* CaITeTl [#160]: r2SCAN+rVV10 NN Ca–Te separation 3.12 Å, NN Ca–I separation 3.21 Å, NN Tl–Te separation 3.27 Å
* Hf5Ru6Zn [Immm]: r²SCAN NN Hf–Ru separation 2.68 Å, NN Ru–Zn separation 2.77 Å